Calculated properties

According to DFT-r2SCAN, ZrTa2Ge6 (C222) has a formation energy of -0.32 eV per atom.
According to DFT-HSE06, TeSe3O8 (C2) has a computed band gap of 3.93 eV.
According to DFT-HSE06, a N atom occupying an O lattice site (site 4 of 5) in Ta2TiO6 (C2/m) (N doping level: 4.17%) has a net magnetic moment of the simulation cell (spin only) of 6.994 Bohr magnetons and a largest on-site spin moment of 1.048 Bohr magnetons.
According to DFT-PBEsol, YScSe2 (R3m) has a C13 of 67.51 GPa, a C33 of 146.2 GPa, a C44 of 69.68 GPa, a Poisson's ratio ν_H in the Hill approximation of 0.260, a polycrystalline longitudinal sound velocity of 5.230 km/s and a polycrystalline transverse sound velocity of 2.979 km/s.
At the HSE06+D3 level, ScAgP2Se6 (P-31c) shows a computed band gap of 2.59 eV.
According to DFT-r2SCAN, cubic Laves phase TiCo2 (remark: doubtful) has a net magnetization of 0.68 μB per atom.
According to DFT-r2SCAN, a Fe atom occupying a Pt lattice site (next to 12 Pt) in Pt7Cu (Fm-3m) (1/28 substitution) (remark: doubtful) has a net magnetic moment of the simulation cell (spin only) of 4.84 Bohr magnetons.
At the PBEsol+DMFT level, K2MnGeF6 (R-3) shows a maximum dynamically screened moment of a d shell in the paramagnetic state of 4.900 Bohr magnetons and an instantaneous d-shell moment (maximum over sites) of 4.910 Bohr magnetons.
At the DFT (LDA) level, neutral antisite Se on the P sublattice (site 1 of 2) in La4SbP2Se (P2/m) (32-atom supercell) shows an average DOS within approximately ±0.4 eV of the Fermi level of 0.315 states/eV per atom.
According to r2SCAN-L, Ba2SrCaSe2S2 (P2/m) (remark: doubtful: it includes the strain energy of another functional's geometry) has an energy of mixing ΔE_mix (reference states: Ba2SrCaSe4 and Ba2SrCaS4, both in space group P2/m) of 8.478 meV per atom.
At the DFT-PBEsol level, Se substituting for Si (site 1 of 3) in open-framework Si (Si24) (Cmcm) (1 in 36) (remark: doubtful) shows a net magnetic moment of the simulation cell (spin only) of 0.450 Bohr magnetons and a largest on-site spin moment of 0.037 Bohr magnetons.
According to DFT-HSE06, a Bi atom occupying a Te lattice site in Cd3SSeTe (Cc) (1/6 substitution) (remark: doubtful: the run may have ended in a false, metastable or unconverged electronic or spin state) has a computed max. energy gap near E_F of 0.511 eV, a computed energy of the lowest unoccupied state relative to the highest occupied state of 0.000 eV, a net magnetic moment of the simulation cell (spin only) of 0.000 Bohr magnetons and a largest on-site spin moment of 0.000 Bohr magnetons.
At the DFT-HSE06 level, Li2RaGeTe2Se2 (Fmm2) shows an average volume per atom of 29.9 Å³ per atom.
At the TM level, a Ce atom occupying a Ca lattice site in CaF2 (Pnma) (1/8 substitution) shows a net magnetic moment of the simulation cell (spin only) of 1.963 Bohr magnetons and a largest on-site spin moment of 1.540 Bohr magnetons.
At the HSE06+D3 level, a sheet of SiSTe (P21/c) (1 layer) shows an ionization energy of 6.25 eV.
According to DFT (LDA), the (100) surface plane of Cu8Al3 (C2/m) (thickness t = 11.9 Å) has a work function of 4.70 eV.
According to DFT-r2SCAN, neutral antisite Ta on the W sublattice in TaWMoSi6 (I4mm) (36-atom supercell) has an average DOS within approximately ±0.4 eV of the Fermi level of 0.205 states/eV per atom.
According to optPBE-vdW, a Cu atom occupying a Fe lattice site in FeNiSnO4 (Imma) (1/4 substitution) (remark: doubtful: the average over energy may be far from the value at the Fermi level itself, and can even change the other way) has an average DOS within approximately ±0.4 eV of the Fermi level of 0.391 states/eV per atom.
At the DFT-PBEsol level, the (100) surface of BaDy2NiO5 (Immm) (3.7 Å film) shows a surface energy of 1.01 J m-2.
At the HISS level, VMo4 (C2/m) shows an average DOS within approximately ±0.2 eV of the Fermi level of 0.378 states/eV per atom.
According to DFT-r2SCAN, Ra2TeF2 (I4/mmm) has an electron effective mass m* of 0.65 m0.
At the DFT-PBEsol level, a neutral Ag-on-Al antisite (next to 4 Ag, 4 Al and 4 Mn) in Mn2AgAl3 (P4/mmm) (24-atom cell, from the pure elements) shows a formation energy of 0.74 eV.
At the DFT-r2SCAN level, neutral antisite Al on the Mo sublattice in Ti3Mo2Al (P4/mmm) (24-atom supercell) shows an average DOS within approximately ±0.4 eV of the Fermi level of 0.874 states/eV per atom.
At the DFT-HSE06 level, the (110) surface plane of La2AgP2O (C2/m) (thickness t = 12.1 Å) shows an electron affinity of 2.16 eV.